First-principles data

ordered In4.5Ga0.5Pb in No. 123 by GGA-PBEsol → calculated band gap 0.00 eV
Ba2MgCdAs4 in I-4m2 by TPSSh → calculated band gap 0.38 eV
ordered Si0.125Ge0.875 in No. 115, P = 1.5 GPa by B3PW91 → calculated band gap 1.27 eV
TaW2C in No. 65 by r²SCAN → calculated band gap 0.00 eV